Simulation summary

Formula, Theory, Remark, Result
Nb2C(201) on a TiTc(100) substrate, r2SCAN+rVV10, -, ideal work of separation 6.10 J/m2; d_min (film–substrate) 2.00 Å; contact potential difference V_CPD -0.288 eV
Pt2Si(112) on a Zr9S2(110) substrate, r2SCAN+rVV10, -, ideal work of separation 4.18 J/m2; d_min (film–substrate) 2.52 Å; contact potential difference V_CPD 1.87 eV
Ba2NF(0001) on an YF3(101) substrate, r2SCAN+rVV10, -, ideal work of separation 1.01 J/m2; d_min (film–substrate) 2.17 Å; interface dipole potential -0.705 eV
cubic NbN(100) on a NbIr(110) substrate, r2SCAN+rVV10, -, ideal work of separation 3.44 J/m2; d_min (film–substrate) 2.09 Å; contact potential difference V_CPD -1.51 eV
Mo(110) on SrF2(110) (fluorite structure), r2SCAN+rVV10, this method failed a lab check: a work of adhesion's change between two substrates, ideal work of separation 0.530 J/m2; adhesion work (no more than twice the surface energy of the metal) 0.527 J/m2; contact angle θ 148 deg
"Nb(110) on a Cd2GeAs4(001) substrate, lattice match 3", r2SCAN+rVV10, this method failed a lab check: work of separation, ideal work of separation 2.42 J/m2
Na(100) on a Ta(100) substrate, r2SCAN+rVV10, -, ideal work of separation 1.06 J/m2; d_min (film–substrate) 3.34 Å; contact potential difference V_CPD -1.23 eV
"Li(110) on a Ti5Si3(0001) substrate, lattice match 4", r2SCAN+rVV10, -, ideal work of separation 1.88 J/m2; d_min (film–substrate) 2.55 Å; contact potential difference V_CPD 0.330 eV
Cs(110) on an AlP(110) substrate, r2SCAN+rVV10, this method failed a lab check: work of separation, ideal work of separation 0.713 J/m2
P21/c Co2Al9(001) on Pm-3m NdCd(100), r2SCAN+rVV10, -, ideal work of separation 2.61 J/m2; d_min (film–substrate) 2.46 Å; contact potential difference V_CPD 1.54 eV
Pm-3m BaZrO3(100) on Fm-3m PbSe(100), r2SCAN+rVV10, -, ideal work of separation 1.14 J/m2; d_min (film–substrate) 2.79 Å; interface dipole potential -0.453 eV
"Ru(0001) on a Te2O5(100) substrate, lattice match 2", r2SCAN+rVV10, this method failed a lab check: work of separation, ideal work of separation 2.53 J/m2
Pnma IrGe(001) on P-3m1 La2O3(01-11), r2SCAN+rVV10, this method failed a lab check: work of separation, ideal work of separation 1.15 J/m2
cubic SrZrO3(100) on an InSe(0001) [P-6m2] substrate, r2SCAN+rVV10, -, ideal work of separation 0.351 J/m2; d_min (film–substrate) 3.05 Å; interface dipole potential 0.186 eV
TmN(100) on a MgTa2O6(100) substrate, r2SCAN+rVV10, -, ideal work of separation 0.655 J/m2; d_min (film–substrate) 2.41 Å; interface dipole potential -1.08 eV
TaSb2(20-1) on a Sb2Te(0001) substrate, r2SCAN+rVV10, -, ideal work of separation 0.485 J/m2; d_min (film–substrate) 3.08 Å; contact potential difference V_CPD 0.529 eV
"SrV2O6(001) on a tetragonal ZrO2(101) substrate, lattice match 2", r2SCAN+rVV10, -, ideal work of separation 1.12 J/m2; d_min (film–substrate) 2.05 Å; interface dipole potential -0.114 eV
Fm-3m KCl(110) on I-42d CuGaSe2(110), r2SCAN+rVV10, -, ideal work of separation 0.347 J/m2; d_min (film–substrate) 2.33 Å; interface dipole potential -1.71 eV
"InSe(0001) [P6_3/mmc] on an AgGaSe2(101) substrate, lattice match 2", r2SCAN+rVV10, -, ideal work of separation 0.225 J/m2; d_min (film–substrate) 2.88 Å; interface dipole potential -0.264 eV
I4/mcm Ir3Si(001) on P4/nmm CaHCl(001), r2SCAN+rVV10, this method failed a lab check: work of separation, ideal work of separation 0.767 J/m2
CoSi2(111) on a BaMg2P2(0001) substrate, r2SCAN+rVV10, this method failed a lab check: work of separation, ideal work of separation 1.43 J/m2
"Al(111) on a Pd7Se4(010) substrate, lattice match 4", r2SCAN+rVV10, -, ideal work of separation 2.86 J/m2; d_min (film–substrate) 2.35 Å; contact potential difference V_CPD -0.702 eV
Mg(10-11) on a SrAgP(10-10) substrate, r2SCAN+rVV10, this method failed a lab check: work of separation, ideal work of separation 1.05 J/m2
Au(111) on ilmenite-structured ZnTiO3(10−14), r2SCAN+rVV10, this method failed a lab check: a work of adhesion's change between two substrates, ideal work of separation 0.720 J/m2; adhesion work (no more than twice the surface energy of the metal) 0.715 J/m2; contact angle θ 115 deg
MnIr(110) on a PtSe2(0001) substrate, r2SCAN+rVV10, -, ideal work of separation 1.90 J/m2; d_min (film–substrate) 2.36 Å; contact potential difference V_CPD -0.125 eV
"SnSb2Te4(0001) on a CaF2(110) substrate, lattice match 3", r2SCAN+rVV10, -, ideal work of separation 0.264 J/m2; d_min (film–substrate) 3.29 Å; interface dipole potential 0.108 eV
InS(010) on an AlAs(110) substrate, r2SCAN+rVV10, -, ideal work of separation 1.28 J/m2; d_min (film–substrate) 2.23 Å; interface dipole potential 1.11 eV
RuAl(110) on bixbyite-structured Y2O3(110), r2SCAN+rVV10, this method failed a lab check: a work of adhesion's change between two substrates, ideal work of separation 1.36 J/m2; adhesion work (no more than twice the surface energy of the metal) 1.36 J/m2; contact angle θ 120 deg
Ag3PS4(100) on a KYS2(0001) substrate, r2SCAN+rVV10, -, ideal work of separation 0.722 J/m2; d_min (film–substrate) 2.53 Å; interface dipole potential 3.14 eV
VH2(111) on a ScPd3(100) substrate, r2SCAN+rVV10, -, ideal work of separation 2.51 J/m2; d_min (film–substrate) 1.77 Å; contact potential difference V_CPD -0.207 eV
ZnSb2O6(100) on a SnO2(100) substrate, r2SCAN+rVV10, -, ideal work of separation 3.22 J/m2; d_min (film–substrate) 1.99 Å; interface dipole potential -0.139 eV
YCu5(0001) on a cubic BN(111)B substrate, r2SCAN+rVV10, this method failed a lab check: work of separation, ideal work of separation 2.88 J/m2